SnO2 in P63/mmc | r2SCAN | effective mass of electrons 0.28 m₀; vs measured: SnO2 (P42/mnm): electron mass = 0.3 m_e (density-of-states)